Calculated properties

Q: What does scalar-relativistic r2SCAN give for an isolated pair of neutral O and Ar atoms (lowest electronic state found, spin-unrestricted)?
A: The total spin squared ⟨S²⟩ at an interatomic distance of 0.35 Å is 2.00, the total spin squared ⟨S²⟩ at an interatomic distance of 0.4 Å is 0.00, the total spin squared ⟨S²⟩ at an interatomic distance of 0.45 Å is 0.00, the total spin squared ⟨S²⟩ at an interatomic distance of 0.5 Å is 0.00, the total spin squared ⟨S²⟩ at an interatomic distance of 0.6 Å is 0.00 and the total spin squared ⟨S²⟩ at an interatomic distance of 0.7 Å is 0.00.

Task: estimate the r2SCAN+rVV10 result for the reaction Ru(dmbd)(CO)3 → RuC9H10O3(NH2)* (in which the surface's Si-N bond parts, with what it took from the surface in brackets; Ru(dmbd)(CO)3 = tricarbonyl(2,3-dimethylbutadiene)ruthenium) on amorphous Si3N4 with surface densities of 4.3 NH2 and 4.3 NH per nm² (supercell area of 1.16 nm²) (remark: this method missed its lab check on barriers; its edge-sharing tetrahedra may be unusually reactive; one patch of a glass that a learned potential made; the slab has a lower form).
Answer: activation barrier from the adsorbed state 1.78 eV and apparent activation energy relative to the separated reactants 1.00 eV